Calculated properties

monoclinic palladium diphosphide [C2/c] by DFT-PBEsol (remark: doubtful: the gap is so narrow that the bands may be inverted) -> average electron effective mass 0.14 m0
tetragonal Pd<sub>2</sub>SrAs<sub>2</sub> [P4/nmm] by DFT-PBE -> calculated E<sub>g</sub> 0.00 eV [lab value: Pd2SrAs2 (ThCr2Si2 type, collapsed tetragonal, I4/mmm): band gap 0 eV (a metal, no gap)]
trigonal ReMo<sub>3</sub>S<sub>6</sub>Se<sub>2</sub> [P3m1], (0001) plane strained biaxially by +4.5%, remaining dimensions unchanged by PBE+D3(BJ) (remark: doubtful) -> electronic DOS in a window of about ±0.4 eV centered on the Fermi energy 0.290 states/eV per atom
tetragonal Zr<sub>2</sub>HfBa<sub>3</sub>O<sub>9</sub> [P4/mmm] by DFT-r2SCAN -> calculated E<sub>g</sub> 3.80 eV
orthorhombic indium niobate [Cmmm] by DFT-PBE -> ΔH<sub>f</sub> -2.18 eV/atom
tetragonal SnLiCsN<sub>2</sub> [P-4m2] by r2SCAN+rVV10 -> average electron effective mass 0.23 m0
rhombohedral ordered Hg<sub>0.4</sub>Mg<sub>0.6</sub>S<sub>0.8</sub>Se<sub>0.2</sub> [R3m], (0001) plane strained biaxially by +1% by DFT-PBEsol -> strain perpendicular to the (0001) plane -1.026 %
orthorhombic ordered Si<sub>2.5</sub>Ge<sub>0.5</sub>C<sub>2</sub> [Imm2] by DFT-PBEsol -> electronic DOS in a window of about ±0.2 eV centered on the Fermi energy 0.096 states/eV per atom
tetragonal SnZrCd<sub>2</sub>O<sub>6</sub> [P4/mmm] by MACE-MPA-0 (machine-learned potential) -> lowest optical phonon frequency at Γ (imaginary shown as negative) -180.6 cm^-1
hexagonal HfSiC<sub>2</sub> [P6<sub>3</sub>mc] by DFT-r2SCAN -> hole conductivity effective mass (directional harmonic mean) 1.381 m0
monoclinic CdPbS<sub>2</sub> [Cm], pressure: 0.5 GPa by rev-vdW-DF2 -> cell volume per atom 23.5 Å^3/atom
TiNbCu3 [I4mm] by PET-OMat-S (machine-learned potential) -> bulk modulus B<sub>0</sub> 145 GPa
hexagonal ordered Si<sub>0.5</sub>Sn<sub>0.5</sub> [P-6m2] by DFT-PBEsol (remark: doubtful: the gap is so narrow that the bands may be crossed or inverted) -> calculated minimum direct band gap 0.094 eV
monoclinic NbTaC [P2/m], (001) plane strained biaxially by -1% by DFT-PBE -> calculated E<sub>g</sub> 0.00 eV
tetragonal ordered Nb<sub>0.5</sub>Ta<sub>0.5</sub>C [P4/mmm] by DFT-r2SCAN -> cell volume per atom 11.2 Å^3/atom
trigonal silicon carbide [P3m1] by DFT-PBE (remark: doubtful: it includes the strain energy of another functional's geometry) -> relative energy E<sub>rel</sub> (reference: P63mc structure) 0.92 meV atom⁻¹
tetragonal PdK<sub>2</sub>H<sub>4</sub> [I4/mmm] by DFT-r2SCAN -> electronic DOS in a window of about ±0.2 eV centered on the Fermi energy 0.167 states/eV per atom
Fe5Co3 [Im-3m] by DFT (LDA) -> electronic DOS in a window of about ±0.2 eV centered on the Fermi energy 0.683 states/eV per atom, degree of spin polarisation around E<sub>F</sub> -36.22 %, largest atomic spin magnetic moment 2.595 Bohr magnetons
cubic iron(II) sulfide [F-43m] by PET-OMat-S (machine-learned potential) -> ΔH<sub>f</sub> -0.31 eV/atom [lab value: FeS (phase not stated): formation enthalpy -0.4926 eV/atom (298 K)]
tetragonal Mo<sub>2</sub>NbTiO<sub>10</sub> [P4mm] by DFT-PBE (remark: doubtful) -> electronic DOS in a window of about ±0.4 eV centered on the Fermi energy 0.191 states/eV per atom
monoclinic ordered Al<sub>0.25</sub>Ga<sub>0.75</sub>P [Cm] by PET-OMAD-S (machine-learned potential) -> ΔH<sub>f</sub> -0.44 eV/atom
monoclinic CoK<sub>2</sub>F<sub>5</sub> [C2/m] by PBE+U -> length of lattice vector a 13.00 angstrom, lattice parameter b 5.864 angstrom, unit-cell edge length c 7.370 angstrom, conventional unit cell angle β 117.1 °
tetragonal Bi<sub>2</sub>Co<sub>2</sub>BaO [P4/mmm], (001) plane strained biaxially by -1.5% by DFT-PBE -> cell volume per atom 22.4 Å^3/atom
B<sub>2</sub>PN, ultrathin sheet, +1.5% equibiaxial in-plane strain by DFT-r2SCAN (remark: without LO-TO splitting) -> highest Γ-point phonon frequency 1188 cm^-1
tungsten disulfide, ultrathin sheet, ε<sub>xx</sub> = +4.5%, other strain components zero, x ∥ shortest lattice vector by PBE0@PBE -> calculated E<sub>g</sub> 2.44 eV
tetragonal Ni<sub>6</sub>PdMn [P4/mmm] by DFT-PBE -> cell volume per atom 11.8 Å^3/atom
cubic NbAg<sub>3</sub>S<sub>4</sub> [P-43m] by DFT-PBEsol -> ε<sub>s</sub> 5.6
Na3As-type lithium phosphide, (11-20) plane strained biaxially by +1%, remaining dimensions unchanged by GW (G0W0@PBE) -> calculated minimum direct band gap 2.931 eV
PbCsI<sub>2</sub>Br perovskite [P4/mmm] by r2SCAN+D3(BJ) -> average electron effective mass 0.18 m0
monoclinic Cr<sub>4</sub>GeO<sub>8</sub> [C2/m] by PBE+U -> length of lattice vector a 12.97 angstrom, lattice parameter b 3.014 angstrom, unit-cell edge length c 9.873 angstrom, conventional unit cell angle β 127.9 °
monoclinic ordered In<sub>0.2</sub>Ga<sub>0.6</sub>Al<sub>0.2</sub>N [Cm] by DFT-PBE -> calculated minimum direct band gap 1.240 eV
ThCr2Si2-type Co<sub>2</sub>PrSi<sub>2</sub>, (001) plane strained biaxially by +1.6% by CHGNet 0.3.0 (machine-learned potential) -> strain energy 2.954 meV atom⁻¹, ⟨σ<sub>∥</sub>⟩ (tension positive) 1.785 GPa